First-principles data

Sn3Si2 (Cm), neutral Sn vacancy (site 5 of 6), 30-atom cell; PBEsol; density of states within about 0.4 eV of the Fermi level 0.259 states/eV per atom
Sc4SiTe3 (#139), Sb_Si defect, substituted fraction x = 1/4; HSE06; density of states within about 0.4 eV of the Fermi level 0.372 states/eV per atom
YPd3Al2 (P63/mmc), neutral Al vacancy, 36-atom cell; r2SCAN+SOC; density of states within about 0.4 eV of the Fermi level 0.420 states/eV per atom
UWC2 (#62); optB88-vdW; density of states within about 0.4 eV of the Fermi level 1.021 states/eV per atom